* OH-terminated amorphous SiO2 (4.1 OH nm⁻²), reaction O-H* + MoCl5 → O-MoCl4* + HCl at a full inhibitor layer of (tert-butyl)(dimethylamino)dimethylsilane (bound by SiMe2(tBu)(NMe2) + H* → SiC6H15* + C2H7N; 2.1 per nm²), in-plane cell area 1.45 nm²: rev-vdW-DF2//r2SCAN+rVV10 (remark: not checked against measurements; one patch of a glass that a learned potential made; the slab has a lower form) transition-state energy (relative to the separated reactants) 0.84 eV, activation barrier (from the adsorbed state) 1.50 eV, shift of the transition-state energy by the inhibitor (inhibited less uninhibited surface, each at its best site) 1.15 eV, reaction energy (from the separated reactants to the adsorbed products) 0.56 eV, reaction energy (from the separated reactants to the separated products) 0.13 eV